DFT results

[BEEF-vdW] Be4Mg2SeTe5 [Cm], at 1 GPa (remark: doubtful): electron effective mass = 0.40 m_e
[r2SCAN meta-GGA] Sr2CuAuO4 [C2/m] (remark: doubtful: two programs disagree under PBEsol): electron effective mass = 1.58 m_e